Computed values

Fm-3m Ag(111) on P63/mmc LiNbO2(0001)
functional: r2SCAN+rVV10 with HSE06 band edges
remark: this method failed a lab check: a barrier's change between two metals on one substrate
Ec − EF at the interface: 2.17 eV
EF − Ev at the interface: 0.186 eV

P2_13 RuSi (110) with a Pm-3m LaZn (110) overlayer
functional: r2SCAN+rVV10 with HSE06 band edges
remark: this method failed a lab check: a barrier's change between two metals on one substrate
Ec − EF at the interface: 0.444 eV
EF − Ev at the interface: 0.252 eV

P6_3/mmc GaSe (0001) with a P6_3/mmc Ti (0001) overlayer
functional: r2SCAN+rVV10 with HSE06 band edges
remark: this method failed a lab check: a barrier's change between two metals on one substrate
Ec − EF at the interface: 1.71 eV
EF − Ev at the interface: 0.0819 eV

La2O3 (0001)/Zn (0001) interface
functional: r2SCAN+rVV10 with HSE06 band edges
Ec − EF at the interface: 2.03 eV

AlAs (001) contacted by NiSi2
functional: r2SCAN with HSE06 band edges
remark: this method failed a lab check: a barrier's change between two contacts on one III–V crystal; this method failed a lab check: a barrier's change between two nitrides or other such compounds on Si or Ge
Ec − EF at the interface: 1.02 eV
EF − Ev at the interface: 0.972 eV

F-43m BAs (110) with an I4_1md NbAs (001) overlayer
functional: r2SCAN+rVV10 with HSE06 band edges
remark: this method failed a lab check: a barrier's change between two metals on one substrate
Ec − EF at the interface: 1.50 eV
EF − Ev at the interface: 0.251 eV

Yb on GaAs(110)
functional: r2SCAN with HSE06 band edges
remark: this method failed a lab check: a barrier's change between two contacts on one III–V crystal; this method failed a lab check: a barrier's change between two nitrides or other such compounds on Si or Ge
Ec − EF at the interface: 0.407 eV
EF − Ev at the interface: 0.819 eV
observed: Yb on GaAs: Schottky barrier for electrons = 0.67 eV (film, 1e+16 carriers per cm³, MOCVD-grown GaAs, metal deposited in UHV, I-V)

Pm-3m SrTiO3 (100) with a Cmcm LaRh (010) overlayer
functional: r2SCAN+rVV10 with HSE06 band edges
remark: this method failed a lab check: a barrier's change between two metals on one substrate
Ec − EF at the interface: 0.156 eV
EF − Ev at the interface: 3.18 eV

Pm-3m LaSn3(110) on R3m BaTiO3(11-20)
functional: r2SCAN+rVV10 with HSE06 band edges
remark: this method failed a lab check: a barrier's change between two metals on one substrate
Ec − EF at the interface: 0.216 eV
EF − Ev at the interface: 3.45 eV

Fm-3m Pt(100) on I-43m Ca4Al6O13(100)
functional: r2SCAN+rVV10 with HSE06 band edges
remark: this method failed a lab check: a barrier's change between two metals on one substrate
Ec − EF at the interface: 3.85 eV
EF − Ev at the interface: 1.74 eV

Cmcm Hf3AlN(001) on Fdd2 Sr3P4(110)
functional: r2SCAN+rVV10 with HSE06 band edges
remark: this method failed a lab check: a barrier's change between two metals on one substrate
Ec − EF at the interface: 0.244 eV
EF − Ev at the interface: 1.26 eV

P2_1/c Bi2O3 (11-1) with an Immm Nb3B4 (101) overlayer
functional: r2SCAN+rVV10 with HSE06 band edges
remark: this method failed a lab check: a barrier's change between two metals on one substrate
Ec − EF at the interface: 0.754 eV
EF − Ev at the interface: 2.31 eV

InAlAs2 (001) contacted by Ni2Si
functional: r2SCAN with HSE06 band edges
remark: this method failed a lab check: a barrier's change between two contacts on one III–V crystal; this method failed a lab check: a barrier's change between two nitrides or other such compounds on Si or Ge
Ec − EF at the interface: 0.642 eV
EF − Ev at the interface: 0.719 eV

TaC (100)/1L-MoTe2 contact
functional: r2SCAN+rVV10 with HSE06 band edges
remark: this method failed a lab check: a barrier's change between two contacts, against spectra
Ec − EF at the interface: 0.258 eV
EF − Ev at the interface: 1.12 eV

Pt(001) on PbF2(111) (fluorite structure)
functional: r2SCAN+rVV10 with HSE06 band edges
Ec − EF at the interface: 3.17 eV

LaScO3 (100)/Fe (110) interface
functional: r2SCAN+rVV10 with HSE06 band edges
Ec − EF at the interface: 1.70 eV

Pm-3m BaZrO3 (100) with a Pa-3 CuS2 (100) overlayer
functional: r2SCAN+rVV10 with HSE06 band edges
remark: this method failed a lab check: a barrier's change between two metals on one substrate
Ec − EF at the interface: 3.56 eV
EF − Ev at the interface: 1.12 eV

P-4m2 InGaP2 (112) [zincblende (110)] with a Fm-3m Pd (100) overlayer
functional: r2SCAN+rVV10 with HSE06 band edges
remark: this method failed a lab check: a barrier's change between two metals on one substrate
Ec − EF at the interface: 0.655 eV
EF − Ev at the interface: 1.13 eV

Cmce Ga(001) on F-43m SiGe(110)
functional: r2SCAN+rVV10 with HSE06 band edges
remark: this method failed a lab check: a barrier's change between two metals on one substrate
Ec − EF at the interface: 0.905 eV
EF − Ev at the interface: 0.103 eV

Fm-3m HfC(100) on Pmn21 Te2SO7(010)
functional: r2SCAN+rVV10 with HSE06 band edges
remark: this method failed a lab check: a barrier's change between two metals on one substrate
Ec − EF at the interface: 1.50 eV
EF − Ev at the interface: 3.32 eV

Pnma LaYO3 (100) with a Fm-3m NdS (100) overlayer
functional: r2SCAN+rVV10 with HSE06 band edges
remark: this method failed a lab check: a barrier's change between two metals on one substrate; 4f levels left out
Ec − EF at the interface: 1.84 eV
EF − Ev at the interface: 4.52 eV

Fm-3m TiN(100) on P-1 Mg2V2O7(001)
functional: r2SCAN+rVV10 with HSE06 band edges
remark: this method failed a lab check: a barrier's change between two metals on one substrate
Ec − EF at the interface: 0.410 eV
EF − Ev at the interface: 3.81 eV

Pmc2_1 AlGaN2 (010) [wurtzite (10-10)] with a P6_3/mmc Hf (10-10) overlayer, fit 3
functional: r2SCAN+rVV10 with HSE06 band edges
remark: this method failed a lab check: a barrier's change between two metals on one substrate
Ec − EF at the interface: 1.44 eV
EF − Ev at the interface: 2.95 eV

Fm-3m Al(110) on I-42d MgGeP2(100), fit 3
functional: r2SCAN+rVV10 with HSE06 band edges
remark: this method failed a lab check: a barrier's change between two metals on one substrate
Ec − EF at the interface: 1.30 eV
EF − Ev at the interface: 0.782 eV

ZnF2 (110)/Zn (0001) interface
functional: r2SCAN+rVV10 with HSE06 band edges
Ec − EF at the interface: 0.466 eV

InP (110) contacted by Ga
functional: r2SCAN with HSE06 band edges
remark: this method failed a lab check: a barrier's change between two contacts on one III–V crystal; this method failed a lab check: a barrier's change between two nitrides or other such compounds on Si or Ge
Ec − EF at the interface: 0.479 eV
EF − Ev at the interface: 0.858 eV
observed: Ga on InP: Schottky barrier for electrons = 0.6 eV (single crystal, (110) face, n-type, clean UHV-cleaved surface, I-V)

I4_1/amd ScPO4 (100) with a Fm-3m Cu (111) overlayer
functional: r2SCAN+rVV10 with HSE06 band edges
remark: this method failed a lab check: a barrier's change between two metals on one substrate
Ec − EF at the interface: 2.09 eV
EF − Ev at the interface: 4.62 eV

P-3m1 CaCd2P2 (0001) with a P6_3/mmc Ti2AlN (0001) overlayer
functional: r2SCAN+rVV10 with HSE06 band edges
remark: this method failed a lab check: a barrier's change between two metals on one substrate
Ec − EF at the interface: 0.607 eV
EF − Ev at the interface: 1.01 eV

amorphous Sc0.6Hf0.4O1.46N0.16 on 4H-SiC
functional: r2SCAN with hybrid band edges
remark: a learned potential made the glass; this method failed a lab check: barrier for electrons
conduction band offset Ec(insulator) − Ec(semiconductor): 0.216 eV

Pnma ZrPtGe(001) on R-3m KErTe2(0001)
functional: r2SCAN+rVV10 with HSE06 band edges
remark: this method failed a lab check: a barrier's change between two metals on one substrate; 4f levels left out
Ec − EF at the interface: 1.82 eV
EF − Ev at the interface: -0.176 eV

F-43m AlP (100) with a P4/nmm CuMnAs (001) overlayer
functional: r2SCAN+rVV10 with HSE06 band edges
remark: this method failed a lab check: a barrier's change between two metals on one substrate
Ec − EF at the interface: 0.912 eV
EF − Ev at the interface: 1.35 eV

C2/c Ba2ZnO3 (010) with a Fm-3m Ag (111) overlayer, fit 2
functional: r2SCAN+rVV10 with HSE06 band edges
remark: this method failed a lab check: a barrier's change between two metals on one substrate
Ec − EF at the interface: 3.18 eV
EF − Ev at the interface: 1.29 eV